DFT results

aqueous cleavage of the Si-O bond in Si(OH)2F-OH by H2O with help from H3PO4 (3 additional explicit H₂O, etchant at 1 mol L⁻¹, associative reaction path) was studied in B3LYP-D4/C-PCM (remark: this method missed its lab check), where its Gibbs energy change at 25 °C on going from the structure at the foot of the ωB97M-V barrier to the one at its top equals 48.8 kJ mol⁻¹.
diffusion of the pair of substitutional Cu and a vacancy on Ti sites along the Σ3 (111)[1-10] symmetric tilt grain boundary in rock-salt TiN was studied in RPBE (remark: not checked against measurements), where its defect formation energy at the boundary minus that of the same defect in bulk TiN equals 0.15 eV.
[Te(PO4)(OH)5]²⁻(aq) (octahedral, singlet, ligand bound by 1 phosphoryl O; ligand, in any protonation state: phosphate) was studied in ωB97M-V/SMD//B3LYP-D4 with no outer waters, where its bond order (Wiberg) between Te and the ligand phosphoryl O equals 0.58, its lowest Te–OH Wiberg bond index equals 0.59 and its highest WBI among the Te–OH bonds equals 0.64.
An O atom (bonded to 2 Ga and 1 Zn; 2.16 Å from the defect) at interstitial H (charge -1; as a hydroxyl; nearest metals Ga at 2.5 Å, Ga at 2.7 Å, In at 2.7 Å, In at 2.7 Å and Zn at 2.8 Å) in amorphous In-Ga-Zn-O (In:Ga:Zn = 1:4:1) was studied in LAK on r2SCAN geometries (remark: such values missed their lab check; a learned potential made the glass; metals trap two of the electrons, and in HSE06 such forms are almost never as stable as charge +1; includes a lasting rearrangement of the glass), where its C_Q(¹⁷O) equals 4.77 MHz.
N2O* → NO* + N*, Ru(0001), 3.1 Me-amd nm⁻² precoverage (1.59 nm² cell, Me-amd: N,N'-dimethylacetamidinate) was studied in harmonic transition-state theory on RPBE//rev-vdW-DF2 (remark: the layer rearranges into a higher form than its reference, and a lower one may exist), where its base-10 logarithm of the per-site reverse rate constant in s⁻¹ at 300 °C and unit coverages equals -6.1.
interstitial H in amorphous In-Ga-Zn oxide (In:Ga:Zn = 3:1:1) (168-atom sample no. 6) was studied in DD-PBE0 + transition-state theory with r2SCAN prefactors (remark: a learned potential made the glass; the activation energy is too high, to judge by measurements), where its log10 D (cm²/s) at 100 °C, q = +1 equals -20.0, its log10 D (cm²/s) at 200 °C, q = +1 equals -16.3, its log10 D (cm²/s) at 300 °C, q = +1 equals -13.9 and its log10 D (cm²/s) at 400 °C, q = +1 equals -12.1.
Within r2SCAN+rVV10//rev-vdW-DF2, the reaction MoH2(EtCp)2* → MoH(EtCp)2* + H* on Mo(110) precovered with 9.1 O per nm² (in-plane cell area 1.75 nm²) (remark: the same calculation in rev-vdW-DF2 missed its lab check on clean surfaces' barriers) is found to have an ETS relative to the gas-phase reactant of -3.69 eV and a transition-state energy relative to that on the clean surface, both referenced to the gas phase of 1.35 eV.
Within r²SCAN, a Zn atom (bonded to 4 O; 3.99 Å from the defect) at an O vacancy with one H 2.2 Å away (charge -1; as H on metal; the missing O was bonded to 2 In and 2 Ga; the metals nearest to the vacant site are In at 1.5 Å, Zn at 1.7 Å, In at 2.3 Å, Ga at 2.8 Å and Ga at 3.7 Å) in amorphous In-Ga-Zn-O (In:Ga:Zn = 4:2:3) (remark: not checked against measurements; a learned potential made the glass; metals trap two of the electrons, and in HSE06 such forms are almost never as stable as charge +1; without the cell's charged background, about 0.2 eV higher per unit of positive charge; with the core hole its sign may differ) is found to have a Zn 1s binding energy shift in the initial-state approximation, relative to the Zn mean in the pristine film of -0.54 eV and a change in the atom's initial-state Zn 1s binding energy on introducing the defect of -0.01 eV.